DFT results

At the r²SCAN + a Boltzmann size-effect model level, cubic GaRhLi<sub>2</sub> (F-43m, No. 216) (monocrystalline with (111) top facet, current flow along [10-1], zero surface specularity) (remark: not checked against measurements; its bulk resistivity comes from a calculation that missed its lab check) shows a thin-film resistivity at 295 K and 5 nm thickness of 16.1 micro-ohm cm, a thin-film resistivity at 295 K and 10 nm thickness of 12.2 micro-ohm cm and a thin-film resistivity at 295 K and 20 nm thickness of 10.1 micro-ohm cm. At the DD-r²SCAN level, the boron–vacancy complex (B<sub>Si</sub>–v<sub>O</sub>) in alpha-quartz silica (M<sub>tot</sub> = 0 μ_B at q = +1, M<sub>tot</sub> = 1 μ_B at q = 0, metastable state at q = +1) (remark: such values missed their lab check) shows a vertical optical emission energy, conduction band to defect, charge +1 before capture of 2.24 eV, a vertical excitation energy from the defect level to the CBM, initial charge state 0 of 7.66 eV, a vertical emission energy for radiative hole capture at charge state 0 of 2.92 eV and a vertical photoionisation energy for hole release from charge state +1 of 8.34 eV. At the HSE06 level, mercury substituting for silicon in 4H-silicon carbide (charge-state-specific ground-state geometry) (remark: not checked against measurements) shows a transition level ε(0/-) measured from the VBM of 1.16 eV, a pressure derivative of the (0/-1) level position above the valence-band maximum of 4 meV/GPa and a d[E<sub>C</sub> − ε(0/-1)]/dP of -1 meV/GPa. According to HSE06 on r²SCAN geometries, an In atom (bonded to 5 O at 2.09 to 2.25 Å) in amorphous In-Ga-Zn oxide (In:Ga:Zn = 4:2:3) (defect-free, quenched sample 6) (remark: such values missed their lab check, which had only other elements; a learned potential made the glass) has a nuclear quadrupole interaction constant C_Q(¹¹⁵In) of -175 MHz. According to LAK on r²SCAN geometries, Si<sub>3</sub>Ge (space group P-4m2) in which Sn replaces 2.08% of the Ge atoms (2.5×10²⁰ cm⁻³) (periodically doped ordered alloy, neutral impurities, r2SCAN cell parameters from before doping, excluding SOC) (remark: not checked against measurements) has a host-band free-carrier count per dopant of 0.00. At the PBEsol on HSE06 geometries level, an O vacancy (charge 0; 0.6 Å into the amorphous Al2O3 from the interface; nearest its centre are Si at 1.5 Å, Al at 1.6 Å and O at 2.5 Å) in a stack of amorphous Al2O3 on amorphous SiO2 (remark: atoms' shifts narrowly missed their lab check; one small model of the interface) shows a defect-induced O 1s core-level binding energy shift (initial-state approximation, single atom at 2.7 Å from the defect centre, highest-valued of 3 groups there) of 0.29 eV, a mean initial-state O 1s core-electron binding energy shift (ΔCEBE) induced by the defect on 2 atoms lying 2.8 Å from its centre of -0.09 eV, a defect-induced O 1s core-level binding-energy shift without final-state effects, for an individual atom 3.0 Å from the defect centre of 0.18 eV, a defect-induced Si 2p core-level binding-energy shift without final-state effects, for an individual atom 3.1 Å from the defect centre of 0.12 eV, a defect-induced Al 2p core-level binding-energy shift without final-state effects, for an individual atom 3.4 Å from the defect centre of -0.08 eV and a defect-induced O 1s core-level binding-energy shift without final-state effects, for an individual atom 3.6 Å from the defect centre of 0.05 eV. According to RPBE//rev-vdW-DF2, CH<sub>2</sub>N(ads) on Si-terminated TiSi<sub>2</sub>(111), C54 phase (remark: the same calculation in rev-vdW-DF2 missed its lab check) has a ΔE<sub>f</sub> (vs. CH<sub>4</sub>(g), NH<sub>3</sub>(g), H<sub>2</sub>(g)) of 2.00 eV. At the r²SCAN+rVV10 level, the band of the antisymmetric Si-H stretch of SiH2 bonded to two Si (one mode per cell) at the reacting site after the step Si2H6(g) → Si2H5* + H* (at the two atoms of one dimer (bare Si and bare Si)) on clean Si0.25Ge0.75(001)-2×1 (computational cell 2.5 nm² in area) (remark: not checked against measurements; this method's intensities are noisy on Si and Ge, and weak ones by twofold or more; the product may have lower forms) shows an infrared intensity I<sub>⊥</sub> (per cell, field perpendicular to the surface plane) of 0.2 km/mol. At the r²SCAN on r²SCAN+rVV10 geometries level, a C atom (in C14H16Ru; bonded to 2 C and Ru, and to 2 Ru of the surface) of reacted Ru(EtCp)2 (split into C14H16Ru (on Ru) and 2 × H (on Ru)) on bare Ru(0001) (coverage 0.99 per nm²) (remark: other products may be lower) shows a ground-state partial charge on C from Bader analysis of -0.23 e, a Bader charge on C in the core-hole state, including the charge of the hole of -1.09 e and a ΔN<sub>Bader</sub> of the adsorbate (core-hole state minus ground state, overestimates charge transfer) of 0.84. According to ωB97M-V//ωB97X-D3(BJ), the gas-phase dissociation POF⁺ → PF + O⁺ (remark: not checked against measurements; unsure, as CCSD(T) disagrees) has a dissociation energy D_0 of 9.01 eV. According to r²SCAN-D4//ωB97X-D3(BJ), dissociative electron attachment to gas-phase CHClBrI yielding Cl⁻ and CHBrI (remark: not checked against measurements) has a thermochemical threshold at 0 K of -0.59 eV. According to r²SCAN + T-matrix and Boltzmann transport, P on O's site in wurtzite ZnO (P63mc) (neutral, 1 unpaired electron, 1e20 defects/cm³) (remark: this method missed its lab check; leaves out scattering by the defect's spin or reorientation; the change in the bonds probably reaches beyond the atoms calculated) has an average phonon-defect scattering rate at 1.5 THz of 20 ns⁻¹, an average phonon-defect scattering rate at 2 THz of 75 ns⁻¹, an average phonon-defect scattering rate at 3 THz of 62 ns⁻¹ and an average phonon-defect scattering rate at 4 THz of 51 ns⁻¹. At the HISS level, a threefold-coordinated Si atom with one dangling bond and three Si neighbours, near the interface between HfO<sub>2</sub> and Si(001) (0.6 Å into the Si from interface 1, the upper (001) face of Si against HfO2, total charge 0, reaction: Si-H → H in one of that atom's back bonds) (remark: one path at one site in one model; the same calculation in HSE06 missed its lab check) shows a forward energy barrier of 1.64 eV, an activation energy of the reverse reaction of 0.16 eV and a total-energy change from initial to final state of 1.48 eV. At the PBEsol level, the BCC Ta asymmetric tilt GB (Σ3, GB planes (33-2)/(-1 -1 14), tilt axis [1-10]) (remark: the same calculation in r2SCAN missed its lab check) shows an interfacial energy of the grain boundary of 0.821 J/m^2. According to transition-state theory on r²SCAN+rVV10, HfCl4 adsorbed on a full inhibitor layer of aniline (bound by aniline → C6H6N* + ½ H2; 2.6 per nm²) on clean (110) surface of molybdenum (surface cell area 1.54 nm², p = 10 Pa) (remark: not checked against measurements; with estimated vibrations) has a log10 of the fractional coverage of physisorbed or chemisorbed intact molecules in equilibrium with the gas at 250 °C, not counting reactions of -7.2. At the ωB97X-D3(BJ) level, gaseous AlMe2I⁻ (doublet, anion of: iododimethylaluminium) shows a net Hirshfeld charge on the Al atom of 0.08 e, a net Hirshfeld charge of each methyl (CH3) ligand of -0.33 e, a net Hirshfeld charge on the I atom of -0.41 e, a Hirshfeld ρ<sub>s</sub>(Al) of 0.74, a Hirshfeld spin population per CH3 ligand of 0.09 and a Hirshfeld ρ<sub>s</sub>(I) of 0.08. At the r²SCAN+rVV10 level, the reaction Zn* + 2 Cl* → Zn vacancy + ZnCl2(g) at a top Zn atom (originally bonded to 4 Cl) on (100) surface of δ-ZnCl<sub>2</sub> (periodic surface cell, 1.82 nm² in area) (remark: not checked against measurements) shows an E<sub>des</sub>(etch product) of 2.59 eV. According to PBEsol ΔSCF on r²SCAN+rVV10 geometries, a surface Al atom (bonded to 3 O, and to O of the adsorbate; 0.3 Å above the adsorbate-free surface's top heavy atom) beside intact adsorbed acetylacetone (enol) on bare (0001) surface of α-Al<sub>2</sub>O<sub>3</sub> (coverage 0.73 × 10¹⁴ cm⁻²) (remark: at best metastable, as a reacted form is lower) has a binding energy offset of the aluminum 2p3/2 photoemission peak from the substrate's own peak of 0.03 eV. At the r2SCAN level, a Zn atom (bonded to 4 O; 3.22 Å from the defect) at an O vacancy holding two H (charge 0; as two H on metals; the missing O was bonded to 4 Zn; nearest metals Zn at 1.9 Å, Zn at 2.0 Å, Zn at 2.1 Å, Zn at 2.1 Å and Zn at 3.7 Å) in amorphous 1:1:4 indium-gallium-zinc oxide (remark: such values missed their lab check; a learned potential made the glass; includes a lasting rearrangement of the glass) shows a nuclear quadrupole coupling constant C_Q of ⁶⁷Zn of -19.7 MHz and a quadrupole asymmetry parameter η of 0.57. At the scalar-relativistic r²SCAN level, the Be–In pair (neutral atoms, isolated) (lowest state found, V(r)/(Z_1Z_2e²/4πε_0r)) (remark: not checked against measurements) shows a screening function at an interatomic distance of 0.125 Å of 0.397, a screening function at an interatomic distance of 0.15 Å of 0.347, a screening function at an interatomic distance of 0.2 Å of 0.275, a screening function at an interatomic distance of 0.25 Å of 0.219, a screening function at an interatomic distance of 0.3 Å of 0.174 and a screening function at an interatomic distance of 0.35 Å of 0.139. At the optB88-vdW//r²SCAN+rVV10 level, the reaction [C4H9O3P]H* + MoCl5 → [C4H9O3P]MoCl4* + HCl at a full inhibitor layer of butylphosphonic acid (bound by BuPO3H2 → PC4H10O3* + ½ H2; 5.6 per nm²) on bare TiN(100) (1.78 nm² cell) (remark: not checked against measurements; from a constrained structure, not a true saddle) shows a transition-state level, with the zero of energy at the separated reactants of 5.19 eV. At the LAK on r²SCAN geometries level, an O atom (bonded to 1 In, 1 Ga and 1 Zn; 3.40 Å from the defect) at interstitial H (charge +1; as a hydroxyl; nearest metals Zn at 2.3 Å, Zn at 2.4 Å, In at 2.5 Å, Ga at 2.7 Å and Ga at 3.4 Å) in amorphous InGaZnO4 of low density (5.53 g/cm³) (remark: such values missed their lab check; a learned potential made the glass) shows a C_Q(¹⁷O) of 5.43 MHz. At the rev-vdW-DF2 level, substitutional Hf at the Nb site 4.1 Å below the Si-terminated NbSi<sub>2</sub>(10-12) surface (remark: this method missed its lab check on pure metals) shows an energy to replace one niobium atom with hafnium using the elemental solids as reservoirs of 0.23 eV. At the ωB97M-V/C-PCM//B3LYP-D4 level, the rupture of the Si–N linkage upon NH<sub>2</sub>O⁻ attack on Si(OH)<sub>3</sub>–NH<sub>2</sub> (a molecular model of silicon nitride) in aqueous media (3 additional explicit water molecules, 1 M etchant, associative mechanism) (remark: this method missed its lab check; ωB97M-V's Si-N barriers are far below those from measured etch rates) shows a Gibbs free energy barrier at 25 °C (largest rise from the reactants or any preceding minimum) of 42.1 kJ mol⁻¹ and a log₁₀(k<sub>TST</sub>/s⁻¹) per bond (25 °C, [etchant] = 1 M) of 5.4.